Calculated properties

When ordered In0.25Ga0.25Al0.5Sb [#38] is calculated with PET-OMAD-S (machine-learned potential), the formation energy from the elements is -0.10 eV atom⁻¹.
We ran DFT-PBEsol on ordered Ga0.25Al0.75Sb0.75As0.25 [#6] and found that its formation energy from the elements is -0.16 eV atom⁻¹.
We ran DFT (LDA) on Sr2SiN2F2 [#164] (remark: doubtful: it includes the strain energy of another functional's geometry) and found that its formation energy from the elements is -2.17 eV atom⁻¹.
We ran r2SCAN+D3(BJ)-ATM on Cs2KMoF6 [#225] and found that its formation energy from the elements is -2.98 eV atom⁻¹.
We ran DFT (r2SCAN) on Cu2ZrSeS2 [#8] and found that its formation energy from the elements is -1.00 eV atom⁻¹.
We ran MACE-MPA-0 (machine-learned potential) on SrLi2PtPb [I4mm] and found that its formation energy from the elements is -0.47 eV atom⁻¹.
We ran MACE-MPA-0 (machine-learned potential) on V2Cu3Pd3 [#21] (remark: not the ground state) and found that its formation energy from the elements is -0.10 eV atom⁻¹.
When WZn2Ga [P4/mmm] is calculated with SCAN (remark: doubtful: it includes the strain energy of another functional's geometry), the formation energy from the elements is 0.19 eV atom⁻¹.